Relaxed structures from a DFT study of S on Zn's site in ZnS (F-43m)

They can include metastable forms and reference structures, such as a clean host or a free molecule. Learned potentials proposed many of the starting structures, and made any amorphous part.

A periodic cell (S129Zn127, charge -1, net moment 1 μB), relaxed in DD-r2SCAN (18.4% exact exchange):
256
Lattice="-10.7866 10.7866 10.7866 10.7866 -10.7866 10.7866 10.7866 10.7866 -10.7866" pbc="T T T"
S 9.33 9.395 -9.317
Zn 10.748 8.129 -8.079
Zn 8.075 10.802 -8.056
S 9.438 6.721 -6.718
S 6.709 9.44 -6.706
Zn 5.39 5.394 -5.39
Zn 10.784 5.389 -5.381
Zn 8.086 8.09 -5.4
Zn 5.378 10.787 -5.375
S 4.052 14.816 -4.053
S 4.041 4.047 -4.042
S 9.439 4.037 -4.033
S 14.829 4.047 -4.044
S 6.738 6.741 -4.04
S 12.136 6.741 -4.041
S 4.031 9.44 -4.03
S 9.438 9.439 -4.047
S 6.74 12.136 -4.039
Zn 5.385 2.703 -2.685
Zn 10.788 2.692 -2.69
Zn 16.194 2.698 -2.698
Zn 2.687 5.389 -2.685
Zn 8.089 5.395 -2.696
Zn 13.484 5.395 -2.696
Zn 5.392 8.091 -2.695
Zn 10.784 8.093 -2.703
Zn 2.688 10.788 -2.687
Zn 8.093 10.785 -2.703
Zn 5.396 13.477 -2.694
S 4.098 17.47 -1.369
S 9.434 1.346 -1.345
S 14.841 1.347 -1.349
S 4.038 1.37 -1.331
S 6.742 4.05 -1.347
S 12.136 4.043 -1.346
S 1.353 4.051 -1.343
S 4.045 6.746 -1.349
S 9.439 6.744 -1.348
S 1.343 9.437 -1.344
S 6.742 9.442 -1.348
S 4.042 12.136 -1.343
S 1.348 14.831 -1.349
Zn 5.375 0.001 0.001
Zn 16.207 0.003 0.003
Zn 8.079 2.693 0
Zn 13.493 2.692 -0.005
Zn -0.005 5.375 0.007
Zn 5.392 5.4 0.002
Zn 10.785 5.392 -0.001
Zn 2.692 8.083 0.003
Zn 8.093 8.095 -0.001
Zn 0 10.788 0
Zn 5.394 10.787 0.003
Zn 2.696 13.487 0.004
Zn 0.003 16.19 -0.003
Zn 2.638 2.682 0.08
S 9.434 -1.346 1.346
S 14.841 -1.349 1.348
S 6.732 1.349 1.349
S 12.14 1.336 1.337
S 9.434 4.04 1.343
S 14.827 4.048 1.346
S 12.13 6.744 1.349
S 6.745 6.75 1.344
S -1.343 9.437 1.345
S 4.041 9.44 1.346
S 1.344 12.139 1.349
S 4.038 -1.331 1.37
S 1.342 1.395 1.395
S 17.516 1.365 1.365
S -1.353 4.062 1.373
S 4.061 4.067 1.35
S 1.349 6.74 1.351
S 9.438 9.443 1.352
S 6.742 12.136 1.353
S -1.347 14.839 1.351
S 4.041 14.834 1.354
S 1.34 17.545 1.352
Zn 5.385 -2.685 2.703
Zn 10.788 -2.69 2.692
Zn 16.194 -2.698 2.699
Zn 8.079 0 2.693
Zn 13.493 -0.005 2.692
Zn 2.638 0.079 2.682
Zn 0.042 2.693 2.693
Zn 5.375 2.7 2.7
Zn 10.78 2.673 2.673
Zn 16.177 2.7 2.7
Zn -2.694 5.397 2.702
Zn 2.697 5.385 2.704
Zn 8.079 5.389 2.688
Zn 13.48 5.389 2.688
Zn 0.004 8.084 2.696
Zn 5.389 8.089 2.694
Zn 10.782 8.089 2.7
Zn -2.683 10.792 2.685
Zn 2.69 10.786 2.694
Zn 8.091 10.79 2.706
Zn -0.002 13.491 2.698
Zn 5.391 13.485 2.702
Zn -2.701 16.194 2.7
Zn 2.684 16.192 2.698
S 4.041 -4.042 4.047
S 9.439 -4.034 4.038
S 14.829 -4.045 4.048
S 12.136 -1.346 4.044
S 9.434 1.342 4.041
S 14.827 1.346 4.048
S -4.047 4.049 4.049
S 6.741 4.045 4.045
S 12.137 4.01 4.01
S 4.047 6.748 4.049
S 9.429 6.734 4.034
S -4.026 9.439 4.027
S 1.347 9.439 4.047
S 6.734 9.44 4.038
S -1.347 12.139 4.047
S 4.035 12.135 4.038
S -4.047 14.831 4.049
S 1.348 14.833 4.048
S 1.353 -1.343 4.051
S 6.742 -1.348 4.05
S -1.353 1.373 4.063
S 4.061 1.35 4.067
S 1.35 4.079 4.079
S -1.347 6.751 4.052
Zn 10.769 5.336 5.336
Zn 5.39 -5.39 5.394
Zn 10.784 -5.382 5.389
Zn 2.687 -2.685 5.389
Zn 8.089 -2.696 5.396
Zn 13.483 -2.696 5.395
Zn -0.005 0.006 5.376
Zn 5.392 0.002 5.4
Zn 10.785 -0.002 5.392
Zn -2.694 2.701 5.398
Zn 2.697 2.703 5.386
Zn 8.079 2.688 5.389
Zn 13.48 2.688 5.389
Zn -5.392 5.39 5.39
Zn 0.002 5.407 5.408
Zn 5.393 5.395 5.395
Zn -2.691 8.094 5.393
Zn 2.699 8.091 5.398
Zn 8.082 8.092 5.384
Zn 13.483 8.073 5.373
Zn -5.361 10.796 5.36
Zn 0.001 10.789 5.396
Zn 5.385 10.79 5.388
Zn -2.698 13.488 5.397
Zn 2.698 13.486 5.395
S 9.438 -6.718 6.722
S 6.738 -4.04 6.741
S 12.136 -4.041 6.741
S 4.045 -1.349 6.746
S 9.439 -1.348 6.744
S 12.13 1.349 6.744
S 1.349 1.351 6.74
S 4.047 4.049 6.748
S 9.429 4.033 6.734
S -4.033 6.735 6.735
S 6.742 6.741 6.741
S 12.144 6.652 6.652
S -1.35 9.445 6.747
S 4.047 9.437 6.743
S 9.426 9.436 6.724
S -4.049 12.141 6.744
S 1.351 12.134 6.745
S 6.723 12.132 6.721
S 6.745 1.344 6.75
S -1.347 4.052 6.751
S 1.348 6.756 6.756
Zn 10.72 7.966 7.966
Zn -7.973 10.848 8.003
Zn 10.748 -8.08 8.129
Zn 8.086 -5.4 8.091
Zn 5.392 -2.695 8.091
Zn 10.784 -2.703 8.093
Zn 2.692 0.003 8.083
Zn 8.093 -0.001 8.096
Zn 0.004 2.696 8.085
Zn 5.389 2.694 8.089
Zn 10.781 2.7 8.09
Zn -2.691 5.393 8.095
Zn 2.699 5.397 8.092
Zn 8.082 5.384 8.092
Zn 13.483 5.373 8.073
Zn -5.374 8.082 8.082
Zn -0.001 8.098 8.098
Zn 5.407 8.099 8.1
Zn -2.704 10.79 8.092
Zn 2.708 10.789 8.093
Zn 8.11 10.824 8.12
S 12.446 9.115 9.116
S 9.33 -9.318 9.396
S 6.709 -6.706 9.44
S 4.031 -4.03 9.44
S 9.437 -4.047 9.439
S 1.344 -1.344 9.437
S 6.742 -1.348 9.442
S -1.343 1.345 9.437
S 4.041 1.346 9.44
S 9.438 1.351 9.443
S -4.026 4.026 9.439
S 1.347 4.047 9.44
S 6.734 4.037 9.44
S -1.35 6.747 9.445
S 4.047 6.742 9.437
S 9.426 6.724 9.437
S -4.052 9.44 9.44
S 1.353 9.44 9.44
S 6.751 9.437 9.437
S 10.862 10.05 10.052
Zn 8.075 -8.057 10.802
Zn 5.378 -5.375 10.787
Zn 2.688 -2.687 10.788
Zn 8.093 -2.703 10.785
Zn 0 0 10.788
Zn 5.394 0.003 10.787
Zn -2.683 2.685 10.792
Zn 2.69 2.694 10.786
Zn 8.091 2.705 10.791
Zn -5.361 5.36 10.796
Zn 0.001 5.396 10.789
Zn 5.385 5.388 10.79
Zn -7.973 8.002 10.848
Zn -2.704 8.091 10.79
Zn 2.708 8.093 10.789
Zn 8.109 8.119 10.824
Zn -0.001 10.782 10.782
S 6.739 -4.039 12.136
S 4.042 -1.343 12.137
S 1.344 1.348 12.139
S 6.742 1.352 12.136
S -1.347 4.047 12.139
S 4.035 4.038 12.136
S -4.049 6.744 12.141
S 1.351 6.745 12.135
S 6.723 6.72 12.133
Zn 5.396 -2.694 13.477
Zn 2.696 0.003 13.487
Zn -0.002 2.698 13.492
Zn 5.391 2.702 13.485
Zn -2.698 5.397 13.488
Zn 2.698 5.395 13.487
S 4.052 -4.053 14.817
S 1.348 -1.349 14.831
S -1.347 1.351 14.839
S 4.041 1.354 14.834
S -4.047 4.048 14.831
S 1.348 4.048 14.833
Zn 0.003 -0.003 16.19
Zn -2.701 2.7 16.194
Zn 2.684 2.698 16.192
S 4.098 -1.369 17.47
S 1.34 1.352 17.546

A periodic cell (S129Zn127, charge +1, net moment 1 μB), relaxed in r2SCAN:
256
Lattice="-10.7804 10.7804 10.7804 10.7804 -10.7804 10.7804 10.7804 10.7804 -10.7804" pbc="T T T"
Zn 8.058 10.882 -8.059
S 6.787 9.424 -6.787
Zn 5.389 5.389 -5.389
Zn 8.099 8.083 -5.381
Zn 5.414 10.778 -5.414
S 6.742 6.74 -4.051
S 4.066 9.436 -4.066
S 6.751 12.123 -4.059
S 4.038 4.046 -4.038
S 14.814 4.049 -4.046
S 12.124 6.738 -4.048
S 9.438 9.434 -4.047
S 4.047 14.813 -4.048
Zn 5.385 2.704 -2.688
Zn 10.781 2.691 -2.688
Zn 16.167 2.711 -2.699
Zn 2.7 5.416 -2.7
Zn 8.085 5.391 -2.694
Zn 13.472 5.393 -2.694
Zn 5.4 8.094 -2.701
Zn 10.781 8.083 -2.692
Zn 2.707 10.771 -2.708
Zn 8.092 10.784 -2.695
Zn 5.398 13.463 -2.703
Zn 2.695 16.138 -2.696
S 1.353 4.075 -1.353
S 4.052 6.754 -1.354
S 1.354 9.435 -1.354
S 6.748 9.436 -1.353
S 4.053 12.117 -1.357
S 1.353 14.795 -1.353
S 6.743 14.812 -1.355
S 4.049 17.494 -1.35
S 4.028 1.358 -1.316
S 9.428 1.35 -1.342
S 14.829 1.353 -1.349
S 6.734 4.047 -1.347
S 12.128 4.044 -1.348
S 9.434 6.737 -1.35
S 12.12 9.437 -1.35
S 1.283 20.01 -1.283
Zn 5.397 -0.002 0.009
Zn 10.78 0.004 0
Zn 8.082 2.7 0.002
Zn 13.477 2.7 -0.002
Zn 2.71 2.769 0.015
Zn -0.001 5.413 0
Zn 5.409 5.421 -0.004
Zn 10.78 5.39 0
Zn 2.698 8.091 -0.002
Zn 8.096 8.094 -0.002
Zn 13.463 8.094 0.002
Zn -0.001 10.769 0
Zn 5.398 10.775 0
Zn 2.704 13.448 -0.001
Zn -0.001 16.106 0
Zn 5.41 16.144 0.006
Zn 2.795 18.746 0.121
S 6.731 1.353 1.349
S 12.132 1.35 1.343
S 17.532 1.358 1.316
S 9.432 4.044 1.348
S 14.825 4.047 1.347
S 12.126 6.737 1.35
S 4.047 9.435 1.346
S 1.345 12.119 1.346
S 6.747 12.122 1.346
S 4.055 14.798 1.342
S -1.284 20.01 1.283
S 4.039 -1.338 1.368
S -1.354 4.075 1.354
S 4.074 4.09 1.358
S 1.349 6.751 1.35
S 6.754 6.754 1.35
S -1.355 9.435 1.355
S 9.439 9.437 1.35
S -1.354 14.795 1.354
S 1.366 17.433 1.367
S 1.464 1.504 1.465
Zn 5.401 -2.7 2.71
Zn 8.083 0 2.689
Zn 13.475 0.004 2.688
Zn 2.72 0.052 2.721
Zn 5.393 2.711 2.699
Zn 10.779 2.691 2.688
Zn 16.174 2.704 2.689
Zn 0.014 2.769 2.711
Zn -2.701 5.416 2.701
Zn 2.701 5.414 2.702
Zn 8.088 5.393 2.694
Zn 13.474 5.391 2.695
Zn -0.003 8.091 2.699
Zn 5.394 8.09 2.693
Zn 10.778 8.083 2.693
Zn -2.708 10.771 2.708
Zn 2.692 10.772 2.693
Zn 8.091 10.781 2.697
Zn -0.002 13.448 2.705
Zn 5.402 13.459 2.699
Zn -2.696 16.138 2.696
Zn 2.731 16.103 2.732
Zn 0.121 18.746 2.796
S 9.43 -4.027 4.026
S 1.367 -1.338 4.04
S 6.738 -1.343 4.042
S 12.133 -1.345 4.032
S 9.434 1.342 4.033
S 14.839 1.342 4.029
S -1.316 1.358 4.029
S -4.039 4.046 4.039
S 6.745 4.049 4.046
S 12.135 4.031 4.037
S 9.436 6.738 4.048
S 1.345 9.435 4.047
S 6.739 9.437 4.042
S 12.121 9.434 4.047
S 4.034 12.127 4.035
S -4.049 14.813 4.048
S -1.351 17.494 4.049
S 4.041 17.512 4.042
S 4.074 1.366 4.075
S 1.357 4.09 4.075
S 14.817 6.74 4.051
S -1.355 6.754 4.053
S 4.05 6.753 4.05
S -4.067 9.436 4.067
S -1.357 12.117 4.053
S 1.341 14.798 4.056
Zn 5.394 -5.391 5.395
Zn 10.784 -5.359 5.371
Zn 2.709 -2.7 5.401
Zn 8.087 -2.69 5.387
Zn 13.481 -2.686 5.38
Zn 0.008 -0.002 5.398
Zn 5.404 -0.001 5.405
Zn 10.78 -0.005 5.382
Zn -2.689 2.704 5.386
Zn 2.698 2.711 5.394
Zn 8.081 2.679 5.378
Zn 13.483 2.682 5.382
Zn -5.39 5.389 5.39
Zn -0.004 5.422 5.41
Zn 5.385 5.389 5.386
Zn 10.774 5.364 5.37
Zn -2.702 8.094 5.401
Zn 2.692 8.09 5.394
Zn 8.071 8.08 5.38
Zn 13.461 8.083 5.381
Zn -5.415 10.778 5.415
Zn -0.001 10.775 5.399
Zn 5.375 10.78 5.376
Zn 10.771 10.778 5.383
Zn -2.704 13.463 5.399
Zn 2.698 13.459 5.403
Zn 0.005 16.144 5.411
S 9.422 -6.69 6.706
S 6.73 -4.027 6.731
S 12.134 -4.027 6.728
S 4.041 -1.343 6.739
S 9.434 -1.346 6.733
S 6.745 1.346 6.746
S 12.137 1.336 6.727
S 1.348 1.353 6.731
S -1.347 4.047 6.735
S 4.046 4.049 6.746
S 9.438 4.017 6.725
S -4.052 6.74 6.743
S 6.738 6.731 6.739
S 12.13 6.713 6.731
S -1.353 9.436 6.749
S 4.041 9.437 6.739
S 9.412 9.442 6.741
S 1.345 12.122 6.747
S 6.705 12.147 6.706
S -1.356 14.812 6.744
S 1.35 6.754 6.754
S -6.788 9.424 6.788
S -4.06 12.123 6.752
Zn 8.048 5.323 8.049
Zn 10.659 7.965 7.985
Zn 10.765 -8.011 8.07
Zn 8.078 -5.366 8.079
Zn 5.386 -2.69 8.088
Zn 10.782 -2.689 8.082
Zn 2.688 0 8.084
Zn 8.087 -0.008 8.088
Zn 0.001 2.7 8.083
Zn 5.377 2.679 8.082
Zn 10.781 2.668 8.076
Zn -2.695 5.391 8.086
Zn 2.694 5.393 8.089
Zn -5.382 8.083 8.099
Zn -0.003 8.094 8.097
Zn 5.379 8.08 8.071
Zn -2.696 10.784 8.093
Zn 2.696 10.781 8.092
Zn 8.059 10.832 8.06
Zn -8.06 10.882 8.059
S 9.314 -9.275 9.315
S 6.705 -6.69 9.423
S 4.026 -4.027 9.43
S 9.43 -4.029 9.431
S 6.733 -1.346 9.435
S 4.033 1.342 9.435
S 9.434 1.338 9.435
S -1.343 1.35 9.429
S 1.347 4.044 9.433
S 6.724 4.017 9.439
S -1.35 6.737 9.434
S 4.047 6.738 9.437
S 9.413 6.653 9.414
S -4.048 9.434 9.439
S 1.35 9.437 9.44
S 6.74 9.442 9.413
Zn 7.984 7.965 10.66
Zn 8.069 -8.011 10.766
Zn 5.37 -5.359 10.784
Zn 8.081 -2.689 10.783
Zn -0.001 0.004 10.781
Zn 5.381 -0.005 10.781
Zn -2.688 2.691 10.782
Zn 2.687 2.691 10.78
Zn 8.075 2.668 10.782
Zn -0.001 5.39 10.781
Zn 5.369 5.364 10.775
Zn -2.693 8.083 10.782
Zn 2.692 8.083 10.779
S 10.778 10.338 10.778
Zn 5.382 10.778 10.772
S 6.727 -4.027 12.135
S 4.031 -1.345 12.133
S 6.727 1.336 12.137
S 1.342 1.35 12.132
S -1.348 4.044 12.129
S 4.036 4.031 12.136
S -4.049 6.738 12.124
S 1.349 6.737 12.127
S 6.731 6.713 12.131
S -1.351 9.437 12.121
S 4.047 9.434 12.122
Zn 5.379 -2.686 13.482
Zn 2.687 0.004 13.476
Zn -0.003 2.7 13.478
Zn 5.381 2.682 13.484
Zn -2.695 5.393 13.473
Zn 2.694 5.391 13.475
Zn 0.001 8.094 13.464
Zn 5.38 8.083 13.462
S 4.028 1.342 14.84
S -1.349 1.353 14.83
S -4.047 4.049 14.815
S 1.346 4.047 14.826
S 4.051 6.74 14.818
Zn -2.7 2.711 16.167
Zn 2.688 2.704 16.175
S 1.315 1.358 17.533

A periodic cell (S129Zn127, charge -1, net moment 1 μB), relaxed in r2SCAN:
256
Lattice="-10.7804 10.7804 10.7804 10.7804 -10.7804 10.7804 10.7804 10.7804 -10.7804" pbc="T T T"
S 9.308 9.388 -9.308
Zn 10.743 8.125 -8.08
Zn 8.061 10.803 -8.045
S 9.433 6.72 -6.718
S 6.703 9.434 -6.702
Zn 5.387 5.391 -5.387
Zn 10.778 5.387 -5.381
Zn 8.082 8.086 -5.397
Zn 5.373 10.781 -5.371
S 4.049 14.809 -4.051
S 4.039 4.046 -4.04
S 9.434 4.037 -4.033
S 14.821 4.046 -4.043
S 6.735 6.737 -4.038
S 12.129 6.739 -4.041
S 4.028 9.434 -4.027
S 9.432 9.434 -4.047
S 6.736 12.129 -4.038
Zn 5.385 2.704 -2.684
Zn 10.782 2.691 -2.689
Zn 16.183 2.697 -2.697
Zn 2.686 5.385 -2.683
Zn 8.085 5.394 -2.695
Zn 13.475 5.393 -2.696
Zn 5.389 8.086 -2.693
Zn 10.778 8.089 -2.703
Zn 2.686 10.782 -2.685
Zn 8.088 10.779 -2.702
Zn 5.393 13.47 -2.693
S 4.101 17.455 -1.369
S 9.429 1.346 -1.345
S 14.831 1.347 -1.348
S 4.039 1.375 -1.328
S 1.353 4.048 -1.341
S 6.741 4.05 -1.346
S 12.129 4.042 -1.346
S 4.043 6.742 -1.348
S 9.435 6.741 -1.348
S 1.343 9.431 -1.343
S 6.739 9.437 -1.347
S 4.04 12.13 -1.342
S 1.348 14.823 -1.348
Zn 5.373 0.002 0
Zn 16.196 0.002 0.002
Zn 8.075 2.692 0
Zn 13.484 2.692 -0.005
Zn -0.005 5.373 0.006
Zn 5.39 5.397 0.002
Zn 10.779 5.39 -0.001
Zn 2.691 8.079 0.003
Zn 8.088 8.091 -0.001
Zn 0 10.782 0
Zn 5.391 10.781 0.003
Zn 2.695 13.48 0.003
Zn 0.003 16.18 -0.003
Zn 2.638 2.681 0.081
S 9.429 -1.345 1.346
S 14.831 -1.348 1.347
S 6.73 1.349 1.348
S 12.133 1.337 1.336
S 9.429 4.039 1.342
S 14.818 4.047 1.345
S 6.741 6.747 1.344
S 12.123 6.741 1.348
S -1.342 9.431 1.344
S 4.039 9.434 1.346
S 1.344 12.132 1.348
S 1.34 17.54 1.346
S 4.036 -1.329 1.369
S 1.333 1.387 1.382
S 17.504 1.366 1.362
S -1.351 4.059 1.372
S 4.059 4.065 1.35
S 1.348 6.736 1.35
S 9.433 9.437 1.351
S 6.738 12.129 1.352
S -1.346 14.83 1.35
S 4.04 14.826 1.354
Zn 5.382 -2.683 2.7
Zn 10.782 -2.689 2.691
Zn 16.182 -2.697 2.697
Zn 8.075 0 2.691
Zn 13.484 -0.004 2.691
Zn 2.635 0.082 2.674
Zn 0.046 2.692 2.689
Zn 5.373 2.699 2.699
Zn 10.774 2.673 2.673
Zn 16.165 2.7 2.698
Zn -2.692 5.394 2.699
Zn 2.697 5.383 2.702
Zn 8.076 5.387 2.688
Zn 13.472 5.387 2.688
Zn 0.004 8.08 2.694
Zn 5.387 8.086 2.693
Zn 10.776 8.085 2.7
Zn -2.682 10.786 2.683
Zn 2.689 10.78 2.692
Zn 8.087 10.784 2.705
Zn -0.002 13.484 2.696
Zn 5.388 13.478 2.701
Zn -2.7 16.183 2.699
Zn 2.682 16.186 2.693
S 4.038 -4.039 4.043
S 9.434 -4.033 4.037
S 14.819 -4.043 4.046
S 1.352 -1.34 4.043
S 6.739 -1.347 4.047
S 12.129 -1.345 4.042
S 9.429 1.342 4.038
S 14.818 1.346 4.046
S -4.045 4.047 4.046
S 6.737 4.043 4.043
S 12.129 4.01 4.01
S -1.346 6.746 4.049
S 4.045 6.744 4.047
S 9.424 6.731 4.033
S -4.023 9.433 4.023
S 1.346 9.434 4.045
S 6.731 9.435 4.037
S -1.346 12.132 4.044
S 4.033 12.129 4.037
S -4.045 14.822 4.046
S 1.347 14.826 4.044
S 4.057 1.349 4.061
S -1.351 1.374 4.058
S 1.35 4.075 4.075
Zn 10.764 5.336 5.337
Zn 5.386 -5.386 5.39
Zn 10.777 -5.381 5.389
Zn 2.684 -2.682 5.382
Zn 8.084 -2.694 5.392
Zn 13.474 -2.695 5.393
Zn -0.006 0.006 5.371
Zn 5.388 0.002 5.395
Zn 10.779 -0.001 5.389
Zn -2.692 2.701 5.394
Zn 2.697 2.701 5.382
Zn 8.075 2.686 5.386
Zn 13.472 2.688 5.386
Zn -5.389 5.387 5.387
Zn 0.003 5.404 5.404
Zn 5.39 5.392 5.392
Zn -2.688 8.089 5.389
Zn 2.697 8.087 5.394
Zn 8.079 8.088 5.383
Zn 13.473 8.068 5.376
Zn -5.357 10.79 5.356
Zn 0.002 10.783 5.392
Zn 5.383 10.784 5.386
Zn -2.696 13.48 5.393
Zn 2.696 13.48 5.39
S 9.434 -6.719 6.723
S 6.735 -4.038 6.737
S 12.128 -4.04 6.738
S 4.042 -1.349 6.74
S 9.434 -1.347 6.741
S 1.348 1.35 6.734
S 6.74 1.342 6.745
S 12.123 1.348 6.741
S -1.345 4.05 6.746
S 4.044 4.046 6.743
S 9.423 4.03 6.729
S -4.03 6.731 6.73
S 6.738 6.737 6.737
S 12.13 6.654 6.656
S -1.349 9.439 6.743
S 4.044 9.432 6.739
S 9.419 9.435 6.722
S -4.045 12.134 6.74
S 1.35 12.129 6.74
S 6.72 12.126 6.72
S 1.348 6.752 6.751
Zn 10.711 7.979 7.981
Zn -7.964 10.847 8
Zn 10.744 -8.08 8.128
Zn 8.082 -5.397 8.086
Zn 5.388 -2.693 8.085
Zn 10.778 -2.702 8.089
Zn 2.69 0.002 8.078
Zn 8.088 -0.001 8.091
Zn 0.004 2.694 8.079
Zn 5.385 2.691 8.084
Zn 10.775 2.699 8.085
Zn -2.688 5.389 8.089
Zn 2.697 5.394 8.086
Zn 8.076 5.378 8.086
Zn 13.474 5.373 8.067
Zn -5.371 8.077 8.077
Zn -0.001 8.093 8.093
Zn 5.403 8.094 8.094
Zn -2.702 10.784 8.087
Zn 2.705 10.783 8.088
Zn 8.106 10.818 8.117
S -9.103 9.116 9.105
S 9.336 -9.326 9.401
S 6.708 -6.706 9.435
S 4.029 -4.028 9.434
S 9.432 -4.045 9.434
S 1.343 -1.344 9.431
S 6.738 -1.347 9.436
S -1.341 1.343 9.431
S 4.038 1.344 9.434
S 9.432 1.351 9.437
S -4.022 4.022 9.433
S 1.346 4.044 9.434
S 6.728 4.034 9.434
S -1.349 6.743 9.439
S 4.044 6.738 9.432
S 9.416 6.715 9.433
S -4.049 9.435 9.435
S 1.352 9.435 9.435
S 6.746 9.432 9.432
S 10.844 9.998 10.086
Zn 8.074 -8.054 10.795
Zn 5.376 -5.373 10.78
Zn 2.687 -2.686 10.782
Zn 8.087 -2.701 10.779
Zn 0 -0.001 10.782
Zn 5.39 0.003 10.781
Zn -2.681 2.682 10.786
Zn 2.688 2.691 10.78
Zn 8.086 2.704 10.784
Zn -5.355 5.354 10.79
Zn 0.001 5.392 10.783
Zn 5.379 5.382 10.783
Zn -7.963 8.001 10.833
Zn -2.702 8.087 10.784
Zn 2.705 8.088 10.782
Zn 8.097 8.106 10.814
Zn -0.001 10.776 10.776
S 6.735 -4.037 12.129
S 4.04 -1.342 12.13
S 1.343 1.347 12.132
S 6.738 1.352 12.129
S -1.346 4.044 12.132
S 4.031 4.034 12.129
S -4.045 6.739 12.134
S 1.35 6.741 12.128
S 6.715 6.714 12.127
Zn 5.392 -2.693 13.47
Zn 2.694 0.003 13.48
Zn -0.002 2.696 13.484
Zn 5.387 2.7 13.477
Zn -2.696 5.393 13.48
Zn 2.695 5.391 13.479
S 4.048 -4.05 14.81
S 1.348 -1.348 14.825
S -1.346 1.35 14.832
S 4.04 1.353 14.826
S -4.044 4.046 14.823
S 1.346 4.045 14.825
Zn 0.004 -0.003 16.182
Zn -2.699 2.698 16.185
Zn 2.684 2.697 16.183
S 4.098 -1.367 17.459
S 1.341 1.353 17.536
